| formula | symmetry | method | remark | result |
|---|---|---|---|---|
| ordered ZrNb$_{1.5}$Ta$_{0.5}$Ge$_2$ | #6 | SevenNet-l3i5 (machine-learned potential) | - | shear modulus (Hill average) 60.47 GPa; Young's modulus (Hill average) 160.1 GPa; highest zone-centre vibration of the computed cell 264.6 cm⁻¹; energy of mixing from Zr5TaGe4 and Nb5TaGe4 in the P4/m structure 14.41 meV/atom; Poisson's ratio (Hill average) 0.324; longitudinal speed of sound in a polycrystal 5.175 km/s |
| TaTi$_3$V$_6$Cu$_2$ | #160 | PET-OMAD-S (machine-learned potential) | - | shear modulus (Hill average) 58.47 GPa; Young's modulus (Hill average) 155.7 GPa; highest zone-centre vibration of the computed cell 354.6 cm⁻¹; energy of mixing from Ti2V3Cu and Ta2V3Cu in the R-3m structure 1.683 meV/atom; Poisson's ratio (Hill average) 0.331; longitudinal speed of sound in a polycrystal 5.567 km/s |
| Fe$_2$Ir | #63 | PET-OMat-S (machine-learned potential) | not the ground state | shear modulus (Hill average) 123.4 GPa; Young's modulus (Hill average) 283.5 GPa; Poisson's ratio (Hill average) 0.149; longitudinal speed of sound in a polycrystal 4.566 km/s; transverse speed of sound in a polycrystal 2.932 km/s; elastic Debye temperature 422.0 K |
| La$_2$PdCu | #38 | PET-OMat-S (machine-learned potential) | - | shear modulus (Hill average) 10.99 GPa; Young's modulus (Hill average) 30.90 GPa; Poisson's ratio (Hill average) 0.406; longitudinal speed of sound in a polycrystal 3.094 km/s; transverse speed of sound in a polycrystal 1.232 km/s; elastic Debye temperature 140.8 K |
| ZnAs$_2$F$_{12}$ | #2 | rVV10 | - | shear modulus (Hill average) 15.49 GPa; Young's modulus (Hill average) 38.42 GPa; Poisson's ratio (Hill average) 0.240 |
| La$_6$PtZn$_5$ | #65 | SevenNet-0 (machine-learned potential) | - | shear modulus (Hill average) 12.13 GPa; Young's modulus (Hill average) 33.95 GPa; Poisson's ratio (Hill average) 0.399; longitudinal speed of sound in a polycrystal 3.181 km/s; transverse speed of sound in a polycrystal 1.303 km/s; elastic Debye temperature 147.8 K |
| In$_5$GeSeS$_3$ | #8 | PET-OMat-S (machine-learned potential) | - | shear modulus (Hill average) 21.51 GPa; Young's modulus (Hill average) 54.56 GPa; highest zone-centre vibration of the computed cell 200.4 cm⁻¹; Poisson's ratio (Hill average) 0.268; longitudinal speed of sound in a polycrystal 3.441 km/s; transverse speed of sound in a polycrystal 1.937 km/s |
| Mg$_4$NbPd$_5$ | #123 | PET-MAD-S 1.6 (machine-learned potential) | - | shear modulus (Hill average) 40.66 GPa; Young's modulus (Hill average) 107.8 GPa; elastic constant C11 141.9 GPa; elastic constant C12 77.76 GPa; elastic constant C13 92.00 GPa; elastic constant C33 122.1 GPa |
| Cs$_2$CuMnCl$_6$ | #139 | SevenNet-0 (machine-learned potential) | - | shear modulus (Hill average) 8.83 GPa; Young's modulus (Hill average) 22.31 GPa; elastic constant C11 24.05 GPa; elastic constant C12 10.83 GPa; elastic constant C13 8.21 GPa; elastic constant C33 41.38 GPa |
| Sr$_2$PrSbO$_6$ | #14 | SevenNet-l3i5 (machine-learned potential) | - | shear modulus (Hill average) 58.45 GPa; Young's modulus (Hill average) 151.0 GPa; Poisson's ratio (Hill average) 0.292 |
| ordered FrBr$_{0.2}$Cl$_{0.2}$I$_{0.6}$ | #8 | PET-MAD-S 1.6 (machine-learned potential) | - | shear modulus (Hill average) 3.89 GPa; Young's modulus (Hill average) 10.21 GPa; highest zone-centre vibration of the computed cell 77.49 cm⁻¹; Poisson's ratio (Hill average) 0.312; longitudinal speed of sound in a polycrystal 1.713 km/s; transverse speed of sound in a polycrystal 0.896 km/s |
| Pd$_5$Ag$_2$Au | #65 | PET-MAD-S 1.6 (machine-learned potential) | - | shear modulus (Hill average) 41.92 GPa; Young's modulus (Hill average) 114.5 GPa; highest zone-centre vibration of the computed cell 200.0 cm⁻¹; energy of mixing from Pd5Ag3 and Pd5Au3 in the Cmmm structure -6.829 meV/atom; Poisson's ratio (Hill average) 0.366; longitudinal speed of sound in a polycrystal 3.998 km/s |
| Hf3Zr5C4S2O2 | Pm | SevenNet-l3i5 (machine-learned potential) | - | shear modulus (Hill average) 74.29 GPa; Young's modulus (Hill average) 197.4 GPa; highest zone-centre vibration of the computed cell 601.5 cm⁻¹; energy of mixing from Zr4C2SO and Hf4C2SO in the R-3m structure 1.702 meV/atom; Poisson's ratio (Hill average) 0.329; longitudinal speed of sound in a polycrystal 5.904 km/s |
| HfZrMoZn | #99 | MACE-MPA-0 (machine-learned potential) | - | shear modulus (Hill average) 52.96 GPa; Young's modulus (Hill average) 138.0 GPa; elastic constant C11 209.9 GPa; elastic constant C12 85.43 GPa; elastic constant C13 83.03 GPa; elastic constant C33 145.6 GPa |
| ordered InP$_{0.8}$As$_{0.2}$ | #166 | PET-MAD-S 1.6 (machine-learned potential) | - | shear modulus (Hill average) 42.25 GPa; Young's modulus (Hill average) 106.5 GPa; elastic constant C11 128.7 GPa; elastic constant C12 45.85 GPa; elastic constant C13 48.79 GPa; elastic constant C33 121.2 GPa |
| Ti$_2$RhPtCuAgAl$_2$ | #82 | PET-OMat-S (machine-learned potential) | - | shear modulus (Hill average) 36.89 GPa; Young's modulus (Hill average) 102.5 GPa; highest zone-centre vibration of the computed cell 312.4 cm⁻¹; energy of mixing from Ti2RhPtCu2Al2 and Ti2RhPtAg2Al2 in the P-4m2 structure 1.929 meV/atom; Poisson's ratio (Hill average) 0.389 |
| ordered BaCu$_2$Te$_{0.75}$Se$_{1.25}$ | #6 | MACE-MPA-0 (machine-learned potential) | - | shear modulus (Hill average) 20.93 GPa; Young's modulus (Hill average) 54.98 GPa; highest zone-centre vibration of the computed cell 178.7 cm⁻¹; energy of mixing from BaCu2Te2 and BaCu2Se2 in the Pnma structure 14.06 meV/atom; Poisson's ratio (Hill average) 0.313; longitudinal speed of sound in a polycrystal 3.489 km/s |
| BaLa$_2$Se$_3$ | #164 | PET-MAD-S 1.6 (machine-learned potential) | - | shear modulus (Hill average) 30.45 GPa; Young's modulus (Hill average) 78.48 GPa; elastic constant C11 101.1 GPa; elastic constant C12 36.08 GPa; elastic constant C13 46.59 GPa; elastic constant C33 96.93 GPa |
| AuAlS2 | P2/c | PET-MAD-S 1.6 (machine-learned potential) | - | shear modulus (Hill average) 40.87 GPa; Young's modulus (Hill average) 106.0 GPa; Poisson's ratio (Hill average) 0.297; longitudinal speed of sound in a polycrystal 4.720 km/s; transverse speed of sound in a polycrystal 2.538 km/s; elastic Debye temperature 317.0 K |
| TiTa$_2$W$_2$Mo$_4$ | #12 | PET-MAD-S 1.6 (machine-learned potential) | - | shear modulus (Hill average) 84.10 GPa; Young's modulus (Hill average) 218.8 GPa; Poisson's ratio (Hill average) 0.301; longitudinal speed of sound in a polycrystal 4.740 km/s; transverse speed of sound in a polycrystal 2.531 km/s; elastic Debye temperature 331.9 K |
| SrB$_2$C$_2$ | #140 | GAM | - | shear modulus (Hill average) 92.35 GPa; Young's modulus (Hill average) 223.7 GPa; elastic constant C11 381.2 GPa; elastic constant C12 180.5 GPa; elastic constant C13 16.40 GPa |
| Na2PtSe2 | Cmc21 | r2SCAN | - | shear modulus (Hill average) 15.23 GPa; Young's modulus (Hill average) 40.24 GPa; Poisson's ratio (Hill average) 0.321; longitudinal speed of sound in a polycrystal 3.139 km/s; transverse speed of sound in a polycrystal 1.611 km/s; elastic Debye temperature 190.0 K |
| TaVGe | Pnma | PET-OMAD-S (machine-learned potential) | - | shear modulus (Hill average) 95.14 GPa; Young's modulus (Hill average) 244.9 GPa; Poisson's ratio (Hill average) 0.287 |
| Al8N2P4SbAs | Fmm2 | PET-OMAD-S (machine-learned potential) | - | shear modulus (Hill average) 38.43 GPa; Young's modulus (Hill average) 100.9 GPa; highest zone-centre vibration of the computed cell 485.0 cm⁻¹; energy of mixing from Al4NP2Sb and Al4NP2As in the Pmm2 structure 8.140 meV/atom; Poisson's ratio (Hill average) 0.312; Vickers hardness (empirical estimate) 5.803 GPa |
| In4B4P2Sb3As3 | Fmm2 | PET-OMAD-S (machine-learned potential) | - | shear modulus (Hill average) 36.03 GPa; Young's modulus (Hill average) 93.64 GPa; highest zone-centre vibration of the computed cell 556.6 cm⁻¹; energy of mixing from In2B2PSb3 and In2B2PAs3 in the P-4m2 structure -1.083 meV/atom; Poisson's ratio (Hill average) 0.299; Vickers hardness (empirical estimate) 5.441 GPa |
| YScIn$_4$N$_6$ | #12 | PET-MAD-S 1.6 (machine-learned potential) | - | shear modulus (Hill average) 101.1 GPa; Young's modulus (Hill average) 253.5 GPa; highest zone-centre vibration of the computed cell 590.4 cm⁻¹; energy of mixing from ScIn2N3 and YIn2N3 in the Immm structure 3.499 meV/atom; Poisson's ratio (Hill average) 0.253; longitudinal speed of sound in a polycrystal 6.437 km/s |
| Ti$_3$TaCu$_2$ | #123 | PET-OMat-S (machine-learned potential) | - | shear modulus (Hill average) 44.03 GPa; Young's modulus (Hill average) 118.8 GPa; elastic constant C11 187.2 GPa; elastic constant C12 85.84 GPa; elastic constant C13 120.9 GPa; elastic constant C33 153.8 GPa |
| ScCl$_2$Br | #12 | r2SCAN+D3(BJ) | - | shear modulus (Hill average) 9.26 GPa; Young's modulus (Hill average) 23.59 GPa; Poisson's ratio (Hill average) 0.274 |
| ordered In$_{0.5}$Ga$_{0.5}$Se | #2 | PBEsol | - | shear modulus (Hill average) 13.00 GPa; Young's modulus (Hill average) 32.78 GPa; highest zone-centre vibration of the computed cell 275.4 cm⁻¹; Poisson's ratio (Hill average) 0.261; longitudinal speed of sound in a polycrystal 2.695 km/s; transverse speed of sound in a polycrystal 1.533 km/s |
| ordered Sc$_{0.5}$In$_{0.5}$N | #156 | MACE-MPA-0 (machine-learned potential) | - | shear modulus (Hill average) 44.86 GPa; Young's modulus (Hill average) 119.3 GPa; elastic constant C11 195.8 GPa; elastic constant C12 105.1 GPa; elastic constant C13 90.02 GPa; elastic constant C33 124.3 GPa |
| Y2SeSTe | Imm2 | HSE12 | - | shear modulus (Hill average) 23.87 GPa; Young's modulus (Hill average) 61.05 GPa; energy of mixing from Y2Se2Te and Y2S2Te in the Immm structure 12.47 meV/atom; Poisson's ratio (Hill average) 0.279; longitudinal speed of sound in a polycrystal 4.186 km/s; transverse speed of sound in a polycrystal 2.318 km/s |
| Cd$_6$Se$_4$TeS | #21 | Stillinger-Weber (force field) | - | shear modulus (Hill average) 30.08 GPa; Young's modulus (Hill average) 75.81 GPa; highest zone-centre vibration of the computed cell 344.1 cm⁻¹; energy of mixing from Cd3Se2Te and Cd3Se2S in the I-4m2 structure 3.019 meV/atom; Poisson's ratio (Hill average) 0.260; longitudinal speed of sound in a polycrystal 4.052 km/s |